Calculated properties

We ran r²SCAN+rVV10 on tetragonal (P42/nmc) Hf0.5Zr0.5O2 with Zn on 6.25% of the cation sites and compensating vacancies on 3.12% of the O sites (stress-free, one quasi-random Hf15Zr15Zn2O62 cell) and found that its cell volume normalized per cation site is 33.11 Å³.

We ran ωB97M-V/C-PCM//B3LYP-D4 on the aqueous cleavage of the Si-O bond of Si(CH3)(OH)2-OSiH3 (a cluster model of a low-k organosilicate) by HO2⁻ (keeping its O-O bond) (explicit solvation by 3 further H2O, 1 mol dm⁻³ etchant, by an associative mechanism) (remark: this method missed its lab check) and found that its Gibbs free energy barrier at 25 °C (largest rise from the reactants or any preceding minimum) is 60.9 kJ mol⁻¹ and its log₁₀(k_TST/s⁻¹) per bond (25 °C, [etchant] = 1 M) is 2.1.

When an O atom (bonded to 1 In and 2 Ga at 1.89 to 2.12 Å) in reduced-density amorphous InGaZnO4 (ρ = 4.75 g cm⁻³) (melt-quench model no. 5, without defects) is calculated with HSE06 on r²SCAN geometries (remark: such values missed their lab check; a learned potential made the glass), the ¹⁷O quadrupole coupling constant (C_Q) is 5.21 MHz.

When a 3-layer stack of WSi2N4 in AbBcBbA CaAbAaC AcCbCcA stacking (atomic planes listed from the bottom, A/B/C for anions and a/b/c for cations) is calculated with LDA (remark: not checked against measurements), the computed band gap Eg is 1.86 eV.

When aqueous silicon–hydrogen bond oxidation in the SiH(SiH3)2–H cluster model of Si with ClO⁻ as the oxidant (3 extra explicit H2O, [etchant] = 1 M, multistep oxidation pathway) is calculated with r²SCAN-D4/SMD//B3LYP-D4 (remark: this method missed its lab check), the Gibbs energy change ΔG for forming the prereaction complex from the separated reactants at 25 °C is 39.4 kJ mol⁻¹, the G(TS1) − G(separated reactants) for Si–O formation at 25 °C is 48.6 kJ mol⁻¹, the free energy of the adduct intermediate relative to the isolated reactants at 25 °C is 44.6 kJ mol⁻¹, the Gibbs energy of the second transition state relative to the separated reactants (H-O forms, Si-H breaks and O-Cl breaks, 25 °C) is 51.4 kJ/mol and the relative Gibbs energy of the post-reaction complex (25 °C, separated reactants as zero) is -357.3 kJ mol⁻¹.

When the isolated neutral Kr–Mo diatomic system (head-on impact, CM-frame energies, lowest electronic state obtained) is calculated with scalar-relativistic PBE0 (remark: not checked against measurements), the minimum interatomic separation R_min in a collision at 1 eV is 2.443 Å, the minimum interatomic separation R_min in a collision at 3 eV is 2.115 Å, the minimum interatomic separation R_min in a collision at 10 eV is 1.759 Å, the minimum interatomic separation R_min in a collision at 30 eV is 1.469 Å, the minimum interatomic separation R_min in a collision at 100 eV is 1.162 Å and the minimum interatomic separation R_min in a collision at 300 eV is 0.900 Å.

We ran r2SCAN on a Ga atom (with a share of the trapped electrons; neighbours O at 1.88, 1.89 and 1.95 Å; nearest metal Ga at 2.57 Å; 1.76 Å from the defect) at an O vacancy (charge 0; the missing O was bonded to 2 Ga and 1 Zn; nearest metals Ga at 1.5 Å, Ga at 1.8 Å, Zn at 2.7 Å, Ga at 3.4 Å and Zn at 3.5 Å) in a-In–Ga–Zn–O with cation ratio In:Ga:Zn = 1:3:2 (remark: a learned potential made the glass) and found that its s-electron gain inside the atomic sphere vs. the same atom with no defect is 0.09.

When a single Al atom adsorbed on Mo(110) is calculated with transition-state theory on r²SCAN+rVV10 (remark: this method missed its lab check on barriers), the k_hop per path along the easiest direction (T = 25 °C) is 16000 s⁻¹, the k_hop per path along the easiest direction (T = 100 °C) is 780000 s⁻¹, the k_hop per path along the easiest direction (T = 250 °C) is 6.7e+07 s⁻¹ and the k_hop per path along the easiest direction (T = 400 °C) is 7.9e+08 s⁻¹.

When 1-hexyne adsorbed on amorphous Al2O3 with 7.2 OH per nm² (1.11 nm² cell, gas at 10 Pa) is calculated with transition-state theory on optB88-vdW//r²SCAN+rVV10 (remark: not checked against measurements; includes a surface proton's move; one patch of a glass that a learned potential made; the slab has a lower form), the common logarithm of the fraction of sites occupied by the intact molecule at equilibrium at 250 °C, disregarding reactions is -4.4.

We ran ωB97M-V//ωB97X-D3(BJ) on the product complex of the gas-phase ligand exchange MoBr4 + AlH(CH3)2 → MoHBr3 + Al(CH3)2Br (triplet) (remark: not checked against measurements) and found that its enthalpy change from the free reactants at 298 K is -139.3 kJ mol⁻¹.

When the MoH* + H* → Mo* + H2* step on the Si-terminated (112) facet of tetragonal MoSi2 is calculated with optB88-vdW//rev-vdW-DF2 (remark: this method puts whole depositions too far uphill), the ΔEr (each adsorbed species calculated separately) is 0.85 eV.

When N2O adsorbed on Si(100)-(2×1), with one Cl on each dimer atom (coverage 0.85 per nm², intact) is calculated with r²SCAN+rVV10 (remark: at best metastable, as a reacted form is lower in r2SCAN+rVV10), the surface preparation energy (distortion to the adsorption geometry) is 0.00 eV, the deformation energy of the adsorbate is 0.00 eV, the interaction energy of the deformed adsorbate and surface is -0.15 eV, the E_ads,nl (nonlocal dispersion part of the adsorption energy) is -0.09 eV, the change in zero-point energy upon adsorption is 0.01 eV and the highest-frequency harmonic mode of the adsorbate is 2338 cm⁻¹.

When an intermediate of the gas-phase oxidative addition Pt(PF3)3 + H2 → PtH2(PF3)3 (singlet, with both the old and the new bonds) is calculated with ωB97X-D3(BJ), the length of the hydrogen–hydrogen bond that breaks during the reaction is 0.83 Å, the Mayer bond order of the breaking H–H bond is 0.73, the platinum–hydrogen distance for the bond that the reaction forms is 1.90 Å and the Mayer bond index of the Pt-H bond that the reaction creates is 0.25.

We ran r2SCAN on a v_{O}-Si_{Hf} pair in zircon-type HfSiO4 (charge +2, Cs symmetry, local vibrational mode: the highest of 5, mostly of atoms other than the defect's Si, in a phonon gap) (remark: its lab check passed, but had no case like this) and found that its harmonic vibrational frequency is 848 cm⁻¹ and its vibrational wavenumber in the harmonic approximation using a cell with 96 sites is 825 cm⁻¹.

We ran DD-PBE0 on an O vacancy holding two H in amorphous In-Ga-Zn oxide (In:Ga:Zn = 1:1:4) (remark: a learned potential made the glass; not checked against measurements; a larger cell would probably lower r2SCAN's barrier at some sites) and found that its standard deviation across sites of the lowest single-step barrier for H2 formation from two metal-bound H atoms in charge state 0 is 0.30 eV.

We ran r²SCAN on HSE06 geometries on a H_{i}-La_{Hf} pair in monoclinic HfO2 [P2_1/c] (charge +1, spin 1/2, about C1 symmetry, nucleus: Hf with 7 O at 2.03 to 2.23 Å, 3.1 Å from the atom with the most spin) and found that its Voronoi spin population of the atom is -0.004 electrons.